amorphous ternary oxide containing indium and zinc in a mole ratio of 1 to 5, O atom (bonded to 1 In and 3 Zn; 3.87 Å from the defect) at interstitial H (charge -1; as H on metal; nearest metals Zn at 1.6 Å, Zn at 1.8 Å, Zn at 2.2 Å, Zn at 3.3 Å and Zn at 3.3 Å); r2SCAN (remark: such values missed their lab check; a learned potential made the glass; usually not the lowest form at this charge; includes a lasting rearrangement of the glass); quadrupole coupling C_Q of ¹⁷O -1.92 MHz; field-gradient asymmetry η 0.62
amorphous ternary oxide containing indium and gallium in a mole ratio of 1 to 2, O atom (neighbours Ga at 1.84 Å (which has 4 O), Ga at 1.89 Å (4 O), In at 2.35 Å (6 O), In at 2.54 Å (3 O); 3.66 Å from the defect) at an O vacancy holding one H (charge -1; as H on metal; the missing O was bonded to 1 In and 3 Ga; nearest metals Ga at 1.7 Å, Ga at 1.9 Å, Ga at 2.2 Å, In at 2.5 Å and Ga at 3.4 Å); r2SCAN (remark: such values missed their lab check; a learned potential made the glass; it may ionize in a larger cell; metals trap two of the electrons, and in HSE06 such forms are almost never as stable as charge +1); quadrupole coupling C_Q of ¹⁷O -4.61 MHz; field-gradient asymmetry η 0.47
amorphous In-Ga-Zn-O (In:Ga:Zn = 1:4:1), O atom (bonded to 2 Ga and 1 Zn; 2.65 Å from the defect) at an O vacancy holding one H (charge -1; as H on metal; the missing O was bonded to 1 In, 2 Ga and 1 Zn; nearest metals Ga at 1.7 Å, Zn at 2.1 Å, In at 2.3 Å, Ga at 2.6 Å and Ga at 3.4 Å); r2SCAN (remark: such values missed their lab check; a learned potential made the glass; metals trap two of the electrons, and in HSE06 such forms are almost never as stable as charge +1; includes a lasting rearrangement of the glass); quadrupole coupling C_Q of ¹⁷O 4.82 MHz; field-gradient asymmetry η 0.72
amorphous ternary oxide containing gallium and zinc in a mole ratio of 2 to 1, O atom (bonded to 2 Ga and 1 Zn; 2.85 Å from the defect) at interstitial H (charge -1; as H on metal; nearest metals Ga at 1.6 Å, Ga at 2.0 Å, Ga at 2.5 Å, Ga at 3.1 Å and Zn at 3.4 Å); LAK on r2SCAN geometries (remark: such values missed their lab check; a learned potential made the glass; usually not the lowest form at this charge); quadrupole coupling C_Q of ¹⁷O 4.20 MHz
amorphous In-Ga-Zn oxide (In:Ga:Zn = 2:1:3), O atom (bonded to 3 In and 1 Zn at 2.07 to 2.36 Å), defect-free, quenched sample 3; HSE06 on r2SCAN geometries (remark: such values missed their lab check; a learned potential made the glass); quadrupole coupling C_Q of ¹⁷O 2.79 MHz
amorphous In-Ga-Zn-O (In:Ga:Zn = 3:1:1), O atom (bonded to 2 In and 1 Ga at 1.85 to 2.12 Å), quenched, defect-free, sample ID 7; r2SCAN (remark: such values missed their lab check; a learned potential made the glass); quadrupole coupling C_Q of ¹⁷O 4.21 MHz; field-gradient asymmetry η 0.12
amorphous In2O3, O atom (bonded to 4 In; 2.73 Å from the defect) at an O vacancy (charge +2; the missing O was bonded to 3 In; nearest metals In at 2.2 Å, In at 2.4 Å, In at 2.6 Å, In at 3.0 Å and In at 3.4 Å); HSE06 on r2SCAN geometries (remark: such values missed their lab check; a learned potential made the glass); quadrupole coupling C_Q of ¹⁷O 1.72 MHz
amorphous In-Ga-Zn-O (In:Ga:Zn = 2:1:2), O atom (bonded to 2 In, 1 Ga and 1 Zn; 3.46 Å from the defect) at an O vacancy holding two H (charge 0; as two H on metals; the missing O was bonded to 3 In and 1 Zn; nearest metals In at 2.0 Å, Zn at 2.1 Å, In at 2.2 Å, In at 2.3 Å and Zn at 3.6 Å); LAK on r2SCAN geometries (remark: such values missed their lab check; a learned potential made the glass); quadrupole coupling C_Q of ¹⁷O -2.10 MHz
a-Ga2O3, O atom (bonded to 3 Ga; 3.01 Å from the defect) at an O vacancy holding one H (charge -1; as H on metal; the missing O was bonded to 3 Ga; nearest metals Ga at 1.4 Å, Ga at 1.7 Å, Ga at 2.1 Å, Ga at 3.1 Å and Ga at 3.5 Å); LAK on r2SCAN geometries (remark: such values missed their lab check; a learned potential made the glass; metals trap two of the electrons); quadrupole coupling C_Q of ¹⁷O 3.89 MHz
amorphous In-Ga-Zn-O (In:Ga:Zn = 1:2:1), O atom (bonded to 2 In and 1 Ga; 2.31 Å from the defect) at an O vacancy with one H 3.5 Å away (charge -1; as H on metal; the missing O was bonded to 1 In and 2 Ga; the metals nearest to the vacant site are In at 1.5 Å, Ga at 1.7 Å, In at 2.6 Å, Ga at 2.9 Å and Ga at 3.2 Å); HSE06 on r2SCAN geometries (remark: such values missed their lab check; a learned potential made the glass; metals trap two of the electrons, and in HSE06 such forms are almost never as stable as charge +1); quadrupole coupling C_Q of ¹⁷O 3.48 MHz
amorphous In-Ga-Zn-O (In:Ga:Zn = 3:2:1), O atom (bonded to 4 In; 2.48 Å from the defect) at an O vacancy (charge +2; the missing O was bonded to 4 In; nearest metals In at 2.2 Å, In at 2.4 Å, In at 2.5 Å, In at 2.5 Å and In at 3.0 Å); HSE06 on r2SCAN geometries (remark: such values missed their lab check; a learned potential made the glass); quadrupole coupling C_Q of ¹⁷O -3.28 MHz
amorphous ternary oxide containing indium and zinc in a mole ratio of 1 to 2, O atom (of a hydroxyl; neighbours Zn at 2.03 Å (which has 5 O), Zn at 2.05 Å (4 O), In at 2.26 Å (6 O); H at 0.969 Å; 0.97 Å from the defect) at interstitial H (charge +1; as a hydroxyl; nearest metals Zn at 2.4 Å, Zn at 2.4 Å, Zn at 2.5 Å, Zn at 2.6 Å and In at 2.8 Å); LAK on r2SCAN geometries (remark: such values missed their lab check; a learned potential made the glass); quadrupole coupling C_Q of ¹⁷O -6.75 MHz; field-gradient asymmetry η 0.30
amorphous ternary oxide containing gallium and zinc in a mole ratio of 1 to 1, O atom (bonded to 2 Ga and 2 Zn; 3.78 Å from the defect) at an O vacancy (charge 0; the missing O was bonded to 2 Ga and 1 Zn; nearest metals Ga at 1.2 Å, Ga at 1.6 Å, Zn at 2.1 Å, Zn at 2.8 Å and Ga at 3.2 Å); HSE06 on r2SCAN geometries (remark: such values missed their lab check; a learned potential made the glass); quadrupole coupling C_Q of ¹⁷O 2.88 MHz
amorphous ternary oxide containing gallium and zinc in a mole ratio of 5 to 1, O atom (bonded to 2 Ga and 1 Zn; 2.97 Å from the defect) at interstitial H (charge -1; as a hydroxyl; nearest metals Ga at 2.4 Å, Ga at 2.5 Å, Ga at 2.6 Å, Ga at 2.6 Å and Ga at 2.9 Å); HSE06 on r2SCAN geometries (remark: such values missed their lab check; a learned potential made the glass; metals trap two of the electrons; includes a lasting rearrangement of the glass); quadrupole coupling C_Q of ¹⁷O 5.73 MHz
amorphous ternary oxide containing indium and zinc in a mole ratio of 5 to 1, O atom (bonded to 4 In at 2.08 to 2.47 Å), quenched, defect-free, sample ID 6; r2SCAN (remark: such values missed their lab check; a learned potential made the glass); quadrupole coupling C_Q of ¹⁷O -3.34 MHz; field-gradient asymmetry η 0.51
amorphous Ga-Zn oxide (Ga:Zn = 1:5), O atom (bonded to 1 Ga and 2 Zn; 2.92 Å from the defect) at an O vacancy holding two H (charge 0; as two H on metals; the missing O was bonded to 4 Zn; nearest metals Zn at 1.6 Å, Zn at 2.1 Å, Zn at 2.1 Å, Zn at 2.7 Å and Zn at 3.5 Å); HSE06 on r2SCAN geometries (remark: such values missed their lab check; a learned potential made the glass; includes a lasting rearrangement of the glass); quadrupole coupling C_Q of ¹⁷O 5.80 MHz
amorphous In-Ga-Zn-O (In:Ga:Zn = 2:1:1), O atom (bonded to 3 In; 3.44 Å from the defect) at an O vacancy (charge +2; the missing O was bonded to 2 In and 1 Ga; nearest metals In at 2.0 Å, In at 2.3 Å, Ga at 2.5 Å, In at 3.1 Å and In at 3.4 Å); HSE06 on r2SCAN geometries (remark: such values missed their lab check; a learned potential made the glass; includes a lasting rearrangement of the glass); quadrupole coupling C_Q of ¹⁷O 4.94 MHz
amorphous InGaZnO4 quenched at 3 K/ps, O atom (bonded to 2 In and 1 Ga; to 2 In, 1 Ga and 1 Zn without the defect; 2.74 Å from the defect) at an O vacancy holding one H (charge +1; as H on metal; the missing O was bonded to 2 In and 2 Zn; nearest metals Zn at 1.9 Å, In at 2.0 Å, Zn at 2.3 Å, In at 2.4 Å and Ga at 3.4 Å); LAK on r2SCAN geometries (remark: such values missed their lab check; a learned potential made the glass); quadrupole coupling C_Q of ¹⁷O -3.90 MHz
amorphous In-Ga-Zn-O (In:Ga:Zn = 1:3:2), O atom (bonded to 1 In, 1 Ga and 2 Zn; 2.85 Å from the defect) at an O vacancy holding one H (charge +1; as H on metal; the missing O was bonded to 2 In and 1 Ga; nearest metals In at 1.9 Å, In at 2.1 Å, Ga at 2.8 Å, Zn at 3.3 Å and Ga at 3.4 Å); HSE06 on r2SCAN geometries (remark: such values missed their lab check; a learned potential made the glass); quadrupole coupling C_Q of ¹⁷O -2.20 MHz
amorphous ternary oxide containing indium and zinc in a mole ratio of 2 to 1, O atom (bonded to 2 In and 2 Zn; to 3 In and 1 Zn without the defect; 3.22 Å from the defect) at interstitial H (charge -1; as a hydroxyl; nearest metals Zn at 2.5 Å, In at 2.6 Å, In at 2.6 Å, Zn at 2.7 Å and In at 2.9 Å); LAK on r2SCAN geometries (remark: such values missed their lab check; a learned potential made the glass; it may ionize in a larger cell; metals trap two of the electrons, and in HSE06 such forms are almost never as stable as charge +1; includes a lasting rearrangement of the glass); quadrupole coupling C_Q of ¹⁷O 2.29 MHz
amorphous In-Ga-Zn-O (In:Ga:Zn = 4:1:1), O atom (bonded to 3 In; 3.95 Å from the defect) at an O vacancy with one H 4.0 Å away (charge -1; as H on metal; the missing O was bonded to 4 In; the metals nearest to the vacant site are In at 1.7 Å, In at 1.9 Å, In at 2.0 Å, Zn at 3.7 Å and Ga at 3.8 Å); r2SCAN (remark: such values missed their lab check; a learned potential made the glass; metals trap two of the electrons, and in HSE06 such forms are almost never as stable as charge +1); quadrupole coupling C_Q of ¹⁷O 4.57 MHz; field-gradient asymmetry η 0.53
amorphous In-Ga-Zn oxide (In:Ga:Zn = 2:3:1), O atom (bonded to 2 In and 1 Ga; 3.01 Å from the defect) at interstitial H (charge -1; as a hydroxyl; nearest metals In at 2.6 Å, In at 2.7 Å, In at 2.7 Å, In at 2.8 Å and In at 2.9 Å); LAK on r2SCAN geometries (remark: such values missed their lab check; a learned potential made the glass; it may ionize in a larger cell; metals trap two of the electrons, and in HSE06 such forms are almost never as stable as charge +1; includes a lasting rearrangement of the glass); quadrupole coupling C_Q of ¹⁷O 5.59 MHz
amorphous ternary oxide containing indium and gallium in a mole ratio of 2 to 1, O atom (bonded to 2 In and 2 Ga at 1.89 to 2.42 Å), quenched, defect-free, sample ID 8; r2SCAN (remark: such values missed their lab check; a learned potential made the glass); quadrupole coupling C_Q of ¹⁷O 2.42 MHz; field-gradient asymmetry η 0.52
amorphous In-Ga-Zn-O (In:Ga:Zn = 3:1:2), O atom (bonded to 3 In and 1 Zn; 2.97 Å from the defect) at an O vacancy (charge 0; the missing O was bonded to 3 In; nearest metals In at 1.9 Å, In at 1.9 Å, In at 2.3 Å, Zn at 3.5 Å and Zn at 3.5 Å); HSE06 on r2SCAN geometries (remark: such values missed their lab check; a learned potential made the glass); quadrupole coupling C_Q of ¹⁷O -2.87 MHz
amorphous ternary oxide containing indium and zinc in a mole ratio of 1 to 3, O atom (bonded to 2 In and 2 Zn; 3.18 Å from the defect) at interstitial H (charge +1; as a hydroxyl; nearest metals Zn at 2.4 Å, Zn at 2.4 Å, Zn at 2.6 Å, In at 2.6 Å and In at 2.9 Å); LAK on r2SCAN geometries (remark: such values missed their lab check; a learned potential made the glass); quadrupole coupling C_Q of ¹⁷O 2.27 MHz
amorphous ternary oxide containing indium and gallium in a mole ratio of 3 to 1, O atom (bonded to 4 In at 2.08 to 2.48 Å), quenched, defect-free, sample ID 5; r2SCAN (remark: such values missed their lab check; a learned potential made the glass); quadrupole coupling C_Q of ¹⁷O 3.20 MHz; field-gradient asymmetry η 0.81
amorphous ternary oxide containing indium and gallium in a mole ratio of 1 to 5, O atom (bonded to 3 Ga; 3.45 Å from the defect) at interstitial H (charge -1; as H on metal; nearest metals Ga at 1.5 Å, Ga at 2.7 Å, Ga at 2.8 Å, Ga at 2.9 Å and Ga at 3.1 Å); r2SCAN (remark: such values missed their lab check; a learned potential made the glass; usually not the lowest form at this charge); quadrupole coupling C_Q of ¹⁷O 4.92 MHz; field-gradient asymmetry η 0.18
amorphous In-Ga-Zn-O (In:Ga:Zn = 1:3:6), O atom (bonded to 1 In, 1 Ga and 1 Zn; 3.90 Å from the defect) at interstitial H (charge +1; as a hydroxyl; nearest metals Zn at 2.2 Å, Zn at 2.4 Å, Ga at 2.4 Å, In at 2.7 Å and Zn at 2.8 Å); r2SCAN (remark: such values missed their lab check; a learned potential made the glass); quadrupole coupling C_Q of ¹⁷O -4.33 MHz; field-gradient asymmetry η 0.47
amorphous In-Ga-Zn-O (In:Ga:Zn = 5:1:6), O atom (bonded to 2 In, 1 Ga and 1 Zn; 3.04 Å from the defect) at an O vacancy holding two H (charge 0; as one H on metal and a hydroxyl; the missing O was bonded to 2 In and 1 Ga; nearest metals Ga at 1.9 Å, In at 2.3 Å, In at 2.5 Å, Zn at 3.2 Å and Zn at 3.8 Å); HSE06 on r2SCAN geometries (remark: such values missed their lab check; a learned potential made the glass; it may ionize in a larger cell); quadrupole coupling C_Q of ¹⁷O 2.76 MHz
amorphous ternary oxide containing gallium and zinc in a mole ratio of 1 to 2, O atom (bonded to 1 Ga and 3 Zn; 3.87 Å from the defect) at an O vacancy (charge +2; the missing O was bonded to 1 Ga and 2 Zn; nearest metals Zn at 2.3 Å, Zn at 2.6 Å, Ga at 2.9 Å, Zn at 3.1 Å and Zn at 3.1 Å); LAK on r2SCAN geometries (remark: such values missed their lab check; a learned potential made the glass; the sign means little, as η is near 1); quadrupole coupling C_Q of ¹⁷O 3.15 MHz
amorphous In-Ga-Zn oxide (In:Ga:Zn = 10:1:1), O atom (bonded to 4 In; 2.81 Å from the defect) at an O vacancy (charge +2; the missing O was bonded to 2 In and 1 Ga; nearest metals Ga at 2.1 Å, In at 2.4 Å, In at 2.4 Å, Zn at 2.9 Å and In at 3.5 Å); LAK on r2SCAN geometries (remark: such values missed their lab check; a learned potential made the glass); quadrupole coupling C_Q of ¹⁷O -1.09 MHz